Compound	System	Functional	Remark	Workfunction [eV]
CoTe2 (cobalt ditelluride)	ultrathin sheet, bilayer, parallel stacking, Te over Co	rev-vdW-DF2	-	5.07
C (carbon)	ultrathin sheet	revTPSS	doubtful	4.17